{"formula": "gas-phase ligand exchange Ru(C2H5)Cp(CO)2 + AlCl3 → Ru(C2H5)Cl(CO)2 + AlCpCl2", "xc": "transition-state theory with Eckart tunneling on PW6B95-D3(BJ)//ωB97X-D3(BJ)", "remark": "not checked against measurements; in ωB97M-V at 300 °C it's limited by the products' separation, so only an upper bound", "log10 k at 100 °C (high-pressure limit, k in cm³ molecule⁻¹ s⁻¹)": -27.1, "log10 k at 200 °C (high-pressure limit, k in cm³ molecule⁻¹ s⁻¹)": -23.0, "log10 k at 300 °C (high-pressure limit, k in cm³ molecule⁻¹ s⁻¹)": -20.3, "log10 k at 400 °C (high-pressure limit, k in cm³ molecule⁻¹ s⁻¹)": -18.8}
{"formula": "bimolecular oxidative-addition reaction between Mo(C6H6)(CO)2(g) and NH3(g) producing MoH(C6H6)(NH2)(CO)2(g)", "xc": "transition-state theory with Eckart tunneling on PW6B95-D3(BJ)//ωB97X-D3(BJ)", "remark": "the same calculation in ωB97M-V missed its lab check on rates; may be far slower at low pressure; the pair may be trapped as a complex", "log10 k at 100 °C (high-pressure limit, k in cm³ molecule⁻¹ s⁻¹)": -19.7, "log10 k at 200 °C (high-pressure limit, k in cm³ molecule⁻¹ s⁻¹)": -18.4, "log10 k at 300 °C (high-pressure limit, k in cm³ molecule⁻¹ s⁻¹)": -17.4, "log10 k at 400 °C (high-pressure limit, k in cm³ molecule⁻¹ s⁻¹)": -16.7}
{"formula": "gas-phase reaction Si(CH3)2(N(CH3)2)2 + Si(NH2)(OSiH3)3 → Si(CH3)2(N(CH3)2)(NHSi(OSiH3)3) + HN(CH3)2", "case": "second reactant: a molecular model of an amino group on oxide; surface modeled: silicon oxynitride", "xc": "transition-state theory with Eckart tunneling on PW6B95-D3(BJ)//ωB97X-D3(BJ)", "remark": "not checked against measurements", "log10 k at 100 °C (high-pressure limit, k in cm³ molecule⁻¹ s⁻¹)": -33.1, "log10 k at 200 °C (high-pressure limit, k in cm³ molecule⁻¹ s⁻¹)": -29.9, "log10 k at 300 °C (high-pressure limit, k in cm³ molecule⁻¹ s⁻¹)": -27.9, "log10 k at 400 °C (high-pressure limit, k in cm³ molecule⁻¹ s⁻¹)": -26.4}
{"formula": "bimolecular oxidative-addition reaction between Ru(CO)4(g) and HCl(g) producing RuHCl(CO)4(g)", "xc": "transition-state theory with Eckart tunneling on PW6B95-D3(BJ)//ωB97X-D3(BJ)", "remark": "the same calculation in ωB97M-V missed its lab check on rates; part of the path wasn't followed, so the barrier may be higher; overstated, as the saddle lies below the reactants; may be far slower at low pressure", "log10 k at 100 °C (high-pressure limit, k in cm³ molecule⁻¹ s⁻¹)": -13.0, "log10 k at 200 °C (high-pressure limit, k in cm³ molecule⁻¹ s⁻¹)": -13.1, "log10 k at 300 °C (high-pressure limit, k in cm³ molecule⁻¹ s⁻¹)": -13.1, "log10 k at 400 °C (high-pressure limit, k in cm³ molecule⁻¹ s⁻¹)": -13.1}
{"formula": "gas-phase reaction between WF6 and SiH3 yielding WF5 and SiH3F by abstraction", "xc": "transition-state theory with Eckart tunneling on ωB97M-V//ωB97X-D3(BJ)", "remark": "not checked against measurements; strong spin-orbit coupling is left out", "log10 k at 100 °C (high-pressure limit, k in cm³ molecule⁻¹ s⁻¹)": -16.8, "log10 k at 200 °C (high-pressure limit, k in cm³ molecule⁻¹ s⁻¹)": -15.9, "log10 k at 300 °C (high-pressure limit, k in cm³ molecule⁻¹ s⁻¹)": -15.3, "log10 k at 400 °C (high-pressure limit, k in cm³ molecule⁻¹ s⁻¹)": -14.8}
{"formula": "gas-phase reaction Ru(EtCp)(dmpd) + Si(OH)(NH2)3 → Ru(OSi(NH2)3)(dmpd) + EtCpH", "case": "second reactant: a molecular model of a silanol on nitride; surface modeled: silicon nitride; EtCpH: 1-ethylcyclopentadiene, dmpd: 2,4-dimethylpentadienyl", "xc": "transition-state theory with Eckart tunneling on ωB97M-V//ωB97X-D3(BJ)", "remark": "not checked against measurements; another of the model's groups binds in the highest saddle, which may lie too low; part of the path wasn't followed, so the barrier may be higher", "log10 k at 100 °C (high-pressure limit, k in cm³ molecule⁻¹ s⁻¹)": -35.5, "log10 k at 200 °C (high-pressure limit, k in cm³ molecule⁻¹ s⁻¹)": -31.6, "log10 k at 300 °C (high-pressure limit, k in cm³ molecule⁻¹ s⁻¹)": -29.1, "log10 k at 400 °C (high-pressure limit, k in cm³ molecule⁻¹ s⁻¹)": -27.3}
{"formula": "gas-phase addition Ta((CH3)3CN)(N(CH3)2)3 + SiH4 → TaH(SiH3NC(CH3)3)(N(CH3)2)3", "xc": "transition-state theory with Eckart tunneling on PW6B95-D3(BJ)//ωB97X-D3(BJ)", "remark": "not checked against measurements; may be far slower at low pressure", "log10 k at 100 °C (high-pressure limit, k in cm³ molecule⁻¹ s⁻¹)": -20.1, "log10 k at 200 °C (high-pressure limit, k in cm³ molecule⁻¹ s⁻¹)": -18.8, "log10 k at 300 °C (high-pressure limit, k in cm³ molecule⁻¹ s⁻¹)": -18.0, "log10 k at 400 °C (high-pressure limit, k in cm³ molecule⁻¹ s⁻¹)": -17.3}
{"formula": "gas-phase formation of MoH(O)Cl3 and Al(CH3)2Cl from MoOCl4 and AlH(CH3)2 via ligand exchange", "xc": "transition-state theory with Eckart tunneling on PBE0-D3(BJ)//ωB97X-D3(BJ)", "remark": "not checked against measurements; in ωB97M-V at 300 °C it's limited by collisions, so only an upper bound; a lower saddle may exist; overstated, as the saddle lies below the reactants", "log10 k at 100 °C (high-pressure limit, k in cm³ molecule⁻¹ s⁻¹)": -9.5, "log10 k at 200 °C (high-pressure limit, k in cm³ molecule⁻¹ s⁻¹)": -9.4, "log10 k at 300 °C (high-pressure limit, k in cm³ molecule⁻¹ s⁻¹)": -9.4, "log10 k at 400 °C (high-pressure limit, k in cm³ molecule⁻¹ s⁻¹)": -9.4}
{"formula": "gas-phase formation of NbH(CH3)2Cl2 and AlH2(CH3) from Nb(CH3)3Cl2 and AlH3 via ligand exchange", "xc": "transition-state theory with Eckart tunneling on PBE0-D3(BJ)//ωB97X-D3(BJ)", "remark": "not checked against measurements; overstated, as the saddle lies below the reactants", "log10 k at 100 °C (high-pressure limit, k in cm³ molecule⁻¹ s⁻¹)": -9.4, "log10 k at 200 °C (high-pressure limit, k in cm³ molecule⁻¹ s⁻¹)": -9.3, "log10 k at 300 °C (high-pressure limit, k in cm³ molecule⁻¹ s⁻¹)": -9.3, "log10 k at 400 °C (high-pressure limit, k in cm³ molecule⁻¹ s⁻¹)": -9.5}
{"formula": "gas-phase formation of Ga(CH3)2Cl and SiH2ClCH3 from Ga(CH3)3 and SiH2Cl2 via ligand exchange", "xc": "transition-state theory with Eckart tunneling on ωB97M-V//ωB97X-D3(BJ)", "remark": "not checked against measurements", "log10 k at 100 °C (high-pressure limit, k in cm³ molecule⁻¹ s⁻¹)": -28.6, "log10 k at 200 °C (high-pressure limit, k in cm³ molecule⁻¹ s⁻¹)": -25.7, "log10 k at 300 °C (high-pressure limit, k in cm³ molecule⁻¹ s⁻¹)": -23.8, "log10 k at 400 °C (high-pressure limit, k in cm³ molecule⁻¹ s⁻¹)": -22.4}
{"formula": "gas-phase formation of SiCl3I and AlHI2 from SiHCl3 and AlI3 via ligand exchange", "xc": "transition-state theory with Eckart tunneling on PW6B95-D3(BJ)//ωB97X-D3(BJ)", "remark": "not checked against measurements", "log10 k at 100 °C (high-pressure limit, k in cm³ molecule⁻¹ s⁻¹)": -26.5, "log10 k at 200 °C (high-pressure limit, k in cm³ molecule⁻¹ s⁻¹)": -24.2, "log10 k at 300 °C (high-pressure limit, k in cm³ molecule⁻¹ s⁻¹)": -22.7, "log10 k at 400 °C (high-pressure limit, k in cm³ molecule⁻¹ s⁻¹)": -21.6}
{"formula": "the gas-phase reaction Si(CH3)3(NHSi(CH3)3) + Si(NH2)4 → Si(CH3)3(NHSi(NH2)3) + Si(CH3)3(NH2)", "case": "second reactant: a molecular model of an amino group; surface modeled: silicon nitride", "xc": "transition-state theory with Eckart tunneling on r2SCAN-D4//ωB97X-D3(BJ)", "remark": "not checked against measurements", "log10 k at 100 °C (high-pressure limit, k in cm³ molecule⁻¹ s⁻¹)": -37.9, "log10 k at 200 °C (high-pressure limit, k in cm³ molecule⁻¹ s⁻¹)": -33.4, "log10 k at 300 °C (high-pressure limit, k in cm³ molecule⁻¹ s⁻¹)": -30.4, "log10 k at 400 °C (high-pressure limit, k in cm³ molecule⁻¹ s⁻¹)": -28.3}
{"formula": "the gas-phase protolysis ZrCl4 + H2O2 → Zr(OOH)Cl3 + HCl", "xc": "transition-state theory with Eckart tunneling on PW6B95-D3(BJ)//ωB97X-D3(BJ)", "remark": "the same calculation in ωB97M-V missed its lab check on rates", "log10 k at 100 °C (high-pressure limit, k in cm³ molecule⁻¹ s⁻¹)": -14.9, "log10 k at 200 °C (high-pressure limit, k in cm³ molecule⁻¹ s⁻¹)": -14.7, "log10 k at 300 °C (high-pressure limit, k in cm³ molecule⁻¹ s⁻¹)": -14.5, "log10 k at 400 °C (high-pressure limit, k in cm³ molecule⁻¹ s⁻¹)": -14.3}
{"formula": "the gas-phase abstraction Al(CH3CH(CH3)O)(CH3)2 + CH3 → Al(CH3C(CH3)O)(CH3)2 + CH4", "xc": "transition-state theory with Eckart tunneling on r2SCAN-D4//ωB97X-D3(BJ)", "log10 k at 100 °C (high-pressure limit, k in cm³ molecule⁻¹ s⁻¹)": -15.1, "log10 k at 200 °C (high-pressure limit, k in cm³ molecule⁻¹ s⁻¹)": -14.7, "log10 k at 300 °C (high-pressure limit, k in cm³ molecule⁻¹ s⁻¹)": -14.4, "log10 k at 400 °C (high-pressure limit, k in cm³ molecule⁻¹ s⁻¹)": -14.2}
{"formula": "the gas-phase reaction MoCl5 + cyclo[OSiH2OSiH2] → Mo(OSiH2OSiH2Cl)Cl4", "case": "second reactant: a molecular model of a siloxane ring of two Si; surface modeled: silica", "xc": "transition-state theory with Eckart tunneling on PBE0-D3(BJ)//ωB97X-D3(BJ)", "remark": "not checked against measurements; overstated, as the saddle lies below the reactants", "log10 k at 100 °C (high-pressure limit, k in cm³ molecule⁻¹ s⁻¹)": -9.9, "log10 k at 200 °C (high-pressure limit, k in cm³ molecule⁻¹ s⁻¹)": -10.8, "log10 k at 300 °C (high-pressure limit, k in cm³ molecule⁻¹ s⁻¹)": -11.5, "log10 k at 400 °C (high-pressure limit, k in cm³ molecule⁻¹ s⁻¹)": -11.9}
{"formula": "gas-phase formation of SiF3NHNH2 and HF from SiF4 and N2H4 by protonolysis", "xc": "transition-state theory with Eckart tunneling on ωB97M-V//ωB97X-D3(BJ)", "remark": "this method missed its lab check on rates", "log10 k at 100 °C (high-pressure limit, k in cm³ molecule⁻¹ s⁻¹)": -27.8, "log10 k at 200 °C (high-pressure limit, k in cm³ molecule⁻¹ s⁻¹)": -24.7, "log10 k at 300 °C (high-pressure limit, k in cm³ molecule⁻¹ s⁻¹)": -22.7, "log10 k at 400 °C (high-pressure limit, k in cm³ molecule⁻¹ s⁻¹)": -21.3}
{"formula": "gas-phase ligand exchange Ru(EtCp)2 + Al(CH3)3 → Ru(EtCp)(CH3) + Al(EtCp)(CH3)2", "xc": "transition-state theory with Eckart tunneling on PW6B95-D3(BJ)//ωB97X-D3(BJ)", "remark": "not checked against measurements; in ωB97M-V at 300 °C it's limited by the products' separation, so only an upper bound", "log10 k at 100 °C (high-pressure limit, k in cm³ molecule⁻¹ s⁻¹)": -48.7, "log10 k at 200 °C (high-pressure limit, k in cm³ molecule⁻¹ s⁻¹)": -39.9, "log10 k at 300 °C (high-pressure limit, k in cm³ molecule⁻¹ s⁻¹)": -34.3, "log10 k at 400 °C (high-pressure limit, k in cm³ molecule⁻¹ s⁻¹)": -31.0}
{"formula": "gas-phase reaction MoCl5 + SiH(OSiH3)3 → Mo(Si(OSiH3)3)Cl4 + HCl", "case": "second reactant: a molecular model of a hydride; surface modeled: silica", "xc": "transition-state theory with Eckart tunneling on r2SCAN-D4//ωB97X-D3(BJ)", "remark": "not checked against measurements; another of the model's groups binds in the highest saddle, which may lie too low", "log10 k at 100 °C (high-pressure limit, k in cm³ molecule⁻¹ s⁻¹)": -25.6, "log10 k at 200 °C (high-pressure limit, k in cm³ molecule⁻¹ s⁻¹)": -23.6, "log10 k at 300 °C (high-pressure limit, k in cm³ molecule⁻¹ s⁻¹)": -22.2, "log10 k at 400 °C (high-pressure limit, k in cm³ molecule⁻¹ s⁻¹)": -21.2}
{"formula": "gas-phase reaction between SiBr4 and CH3 yielding SiBr3 and CH3Br by abstraction", "xc": "transition-state theory with Eckart tunneling on r2SCAN-D4//ωB97X-D3(BJ)", "log10 k at 100 °C (high-pressure limit, k in cm³ molecule⁻¹ s⁻¹)": -22.3, "log10 k at 200 °C (high-pressure limit, k in cm³ molecule⁻¹ s⁻¹)": -20.3, "log10 k at 300 °C (high-pressure limit, k in cm³ molecule⁻¹ s⁻¹)": -19.0, "log10 k at 400 °C (high-pressure limit, k in cm³ molecule⁻¹ s⁻¹)": -18.0}
{"formula": "gas-phase addition reaction of MoO2Cl2 with Si2H6 giving MoO(SiH3O)(SiH3)Cl2", "xc": "transition-state theory with Eckart tunneling on ωB97M-V//ωB97X-D3(BJ)", "remark": "not checked against measurements; may be far slower at low pressure", "log10 k at 100 °C (high-pressure limit, k in cm³ molecule⁻¹ s⁻¹)": -32.9, "log10 k at 200 °C (high-pressure limit, k in cm³ molecule⁻¹ s⁻¹)": -29.1, "log10 k at 300 °C (high-pressure limit, k in cm³ molecule⁻¹ s⁻¹)": -26.6, "log10 k at 400 °C (high-pressure limit, k in cm³ molecule⁻¹ s⁻¹)": -24.8}
{"formula": "gas-phase addition reaction of MoOF4 with SiH2Cl2 giving Mo(SiH2ClO)ClF4", "xc": "transition-state theory with Eckart tunneling on r2SCAN-D4//ωB97X-D3(BJ)", "remark": "not checked against measurements; may be far slower at low pressure", "log10 k at 100 °C (high-pressure limit, k in cm³ molecule⁻¹ s⁻¹)": -28.7, "log10 k at 200 °C (high-pressure limit, k in cm³ molecule⁻¹ s⁻¹)": -25.7, "log10 k at 300 °C (high-pressure limit, k in cm³ molecule⁻¹ s⁻¹)": -23.8, "log10 k at 400 °C (high-pressure limit, k in cm³ molecule⁻¹ s⁻¹)": -22.4}
{"formula": "gas-phase reaction C6H5NH2 + Si(OH)3(Si(OH)3) → SiH(OH)3 + Si(OH)3(NHC6H5)", "case": "second reactant: a molecular model of an oxygen vacancy, which is an Si-Si bond; surface modeled: silica", "xc": "transition-state theory with Eckart tunneling on ωB97M-V//ωB97X-D3(BJ)", "remark": "not checked against measurements; another path may be far faster", "log10 k at 100 °C (high-pressure limit, k in cm³ molecule⁻¹ s⁻¹)": -30.9, "log10 k at 200 °C (high-pressure limit, k in cm³ molecule⁻¹ s⁻¹)": -28.0, "log10 k at 300 °C (high-pressure limit, k in cm³ molecule⁻¹ s⁻¹)": -26.1, "log10 k at 400 °C (high-pressure limit, k in cm³ molecule⁻¹ s⁻¹)": -24.7}
{"formula": "gas-phase reaction SiCl(CH3)3 + Si(OCH3)(OSiH3)3 → Si(CH3)3(OSi(OSiH3)3) + CH3Cl", "case": "second reactant: a molecular model of a methoxy group; surface modeled: silica", "xc": "transition-state theory with Eckart tunneling on PW6B95-D3(BJ)//ωB97X-D3(BJ)", "remark": "not checked against measurements; one step's saddle wasn't found in DFT", "log10 k at 100 °C (high-pressure limit, k in cm³ molecule⁻¹ s⁻¹)": -47.3, "log10 k at 200 °C (high-pressure limit, k in cm³ molecule⁻¹ s⁻¹)": -40.7, "log10 k at 300 °C (high-pressure limit, k in cm³ molecule⁻¹ s⁻¹)": -36.4, "log10 k at 400 °C (high-pressure limit, k in cm³ molecule⁻¹ s⁻¹)": -33.3}
{"formula": "gas-phase reaction between GaF3 and CH3 yielding GaF2 and CH3F by abstraction", "xc": "transition-state theory with Eckart tunneling on CCSD(T)//ωB97X-D3(BJ)", "remark": "this method's rates of abstraction were about tenfold off measurements; a large T1 diagnostic; its basis overbinds saddles with such heavy atoms, so the barrier is probably too low", "log10 k at 100 °C (high-pressure limit, k in cm³ molecule⁻¹ s⁻¹)": -30.4, "log10 k at 200 °C (high-pressure limit, k in cm³ molecule⁻¹ s⁻¹)": -26.6, "log10 k at 300 °C (high-pressure limit, k in cm³ molecule⁻¹ s⁻¹)": -24.0, "log10 k at 400 °C (high-pressure limit, k in cm³ molecule⁻¹ s⁻¹)": -22.2}
{"formula": "the gas-phase protolysis TiBr4 + HN(CH3)2 → Ti(N(CH3)2)Br3 + HBr", "xc": "transition-state theory with Eckart tunneling on PW6B95-D3(BJ)//ωB97X-D3(BJ)", "remark": "the same calculation in ωB97M-V missed its lab check on rates", "log10 k at 100 °C (high-pressure limit, k in cm³ molecule⁻¹ s⁻¹)": -20.3, "log10 k at 200 °C (high-pressure limit, k in cm³ molecule⁻¹ s⁻¹)": -19.0, "log10 k at 300 °C (high-pressure limit, k in cm³ molecule⁻¹ s⁻¹)": -18.1, "log10 k at 400 °C (high-pressure limit, k in cm³ molecule⁻¹ s⁻¹)": -17.4}
{"formula": "gas-phase ligand exchange Rh(acac)3 + BH3 → RhH(acac)2 + BH2OC(CH3)(CHC(CH3)(O))", "case": "acac: acetylacetonate", "xc": "transition-state theory with Eckart tunneling on PW6B95-D3(BJ)//ωB97X-D3(BJ)", "remark": "not checked against measurements; overstated, as the saddle lies below the reactants", "log10 k at 100 °C (high-pressure limit, k in cm³ molecule⁻¹ s⁻¹)": -13.5, "log10 k at 200 °C (high-pressure limit, k in cm³ molecule⁻¹ s⁻¹)": -13.4, "log10 k at 300 °C (high-pressure limit, k in cm³ molecule⁻¹ s⁻¹)": -13.4, "log10 k at 400 °C (high-pressure limit, k in cm³ molecule⁻¹ s⁻¹)": -13.3}
{"formula": "gas-phase silylation Pt(CH3)2(cod) + Si2H6 → Pt(SiH3)(CH3)(cod) + SiH3CH3", "case": "cod: 1,5-cyclooctadiene", "xc": "transition-state theory with Eckart tunneling on PBE0-D3(BJ)//ωB97X-D3(BJ)", "remark": "not checked against measurements", "log10 k at 100 °C (high-pressure limit, k in cm³ molecule⁻¹ s⁻¹)": -25.7, "log10 k at 200 °C (high-pressure limit, k in cm³ molecule⁻¹ s⁻¹)": -23.6, "log10 k at 300 °C (high-pressure limit, k in cm³ molecule⁻¹ s⁻¹)": -22.2, "log10 k at 400 °C (high-pressure limit, k in cm³ molecule⁻¹ s⁻¹)": -21.2}
{"formula": "gas-phase silylation Rh(EtCp)(chd) + SiH4 → Rh(SiH3)(chd) + EtCpH", "case": "EtCpH: 1-ethylcyclopentadiene, chd: 1,3-cyclohexadiene", "xc": "transition-state theory with Eckart tunneling on PW6B95-D3(BJ)//ωB97X-D3(BJ)", "remark": "not checked against measurements; part of the path wasn't followed, so the barrier may be higher", "log10 k at 100 °C (high-pressure limit, k in cm³ molecule⁻¹ s⁻¹)": -33.3, "log10 k at 200 °C (high-pressure limit, k in cm³ molecule⁻¹ s⁻¹)": -27.9, "log10 k at 300 °C (high-pressure limit, k in cm³ molecule⁻¹ s⁻¹)": -25.1, "log10 k at 400 °C (high-pressure limit, k in cm³ molecule⁻¹ s⁻¹)": -23.3}
{"formula": "gas-phase reaction between BCl3 and CH3 yielding BCl2 and CH3Cl by abstraction", "xc": "transition-state theory with Eckart tunneling on r2SCAN-D4//ωB97X-D3(BJ)", "log10 k at 100 °C (high-pressure limit, k in cm³ molecule⁻¹ s⁻¹)": -30.7, "log10 k at 200 °C (high-pressure limit, k in cm³ molecule⁻¹ s⁻¹)": -26.9, "log10 k at 300 °C (high-pressure limit, k in cm³ molecule⁻¹ s⁻¹)": -24.4, "log10 k at 400 °C (high-pressure limit, k in cm³ molecule⁻¹ s⁻¹)": -22.6}
{"formula": "gas-phase reaction C6H5NH2 + cyclo[OSiH2OSiH2] → C6H5NHSiH2OSiH2OH", "case": "second reactant: a molecular model of a siloxane ring of two Si; surface modeled: silica", "xc": "transition-state theory with Eckart tunneling on ωB97M-V//ωB97X-D3(BJ)", "remark": "not checked against measurements", "log10 k at 100 °C (high-pressure limit, k in cm³ molecule⁻¹ s⁻¹)": -21.1, "log10 k at 200 °C (high-pressure limit, k in cm³ molecule⁻¹ s⁻¹)": -19.9, "log10 k at 300 °C (high-pressure limit, k in cm³ molecule⁻¹ s⁻¹)": -19.1, "log10 k at 400 °C (high-pressure limit, k in cm³ molecule⁻¹ s⁻¹)": -18.5}
{"formula": "gas-phase ligand exchange Ru(Me-amd)2(CO)2 + SiH2Cl2 → Ru(Me-amd)Cl(CO)2 + SiH2ClN(C(CH3)(NCH3))(CH3)", "case": "Me-amd: N,N'-dimethylacetamidinate", "xc": "transition-state theory with Eckart tunneling on ωB97M-V//ωB97X-D3(BJ)", "remark": "not checked against measurements; overstated, as the saddle lies below the reactants", "log10 k at 100 °C (high-pressure limit, k in cm³ molecule⁻¹ s⁻¹)": -17.8, "log10 k at 200 °C (high-pressure limit, k in cm³ molecule⁻¹ s⁻¹)": -17.5, "log10 k at 300 °C (high-pressure limit, k in cm³ molecule⁻¹ s⁻¹)": -17.3, "log10 k at 400 °C (high-pressure limit, k in cm³ molecule⁻¹ s⁻¹)": -17.1}
{"formula": "gas-phase reaction HfI4 + HOSiH2OSiH2OH → Hf(OSiH2OSiH2OH)I3 + HI", "case": "path: proton relay through the neighboring OH; second reactant: a molecular model of a pair of neighbouring silanols; surface modeled: silica", "xc": "transition-state theory with Eckart tunneling on PW6B95-D3(BJ)//ωB97X-D3(BJ)", "remark": "not checked against measurements; the direct proton transfer may be lower; overstated, as the saddle lies below the reactants", "log10 k at 100 °C (high-pressure limit, k in cm³ molecule⁻¹ s⁻¹)": -13.6, "log10 k at 200 °C (high-pressure limit, k in cm³ molecule⁻¹ s⁻¹)": -14.2, "log10 k at 300 °C (high-pressure limit, k in cm³ molecule⁻¹ s⁻¹)": -14.6, "log10 k at 400 °C (high-pressure limit, k in cm³ molecule⁻¹ s⁻¹)": -14.8}